First-principles data

O-terminated TiN(111) (1 ML of O on the sites of the next N layer, with H on one third of the O atoms), Mo atom (bonded to 6 F, and to Ti of the surface) of intact adsorbed MoF6, surface coverage 1.08 nm⁻²; r²SCAN+rVV10 (remark: an idealized termination; may be in another magnetic state; a bond of the surface opens); minimum Mo–F bond length 1.84 Å; longest Mo–F bond length 2.12 Å; adsorbate–substrate bond distance d(Mo–Ti) 2.53 Å; height h above the top non-H atom of the adsorbate-free slab 3.5 Å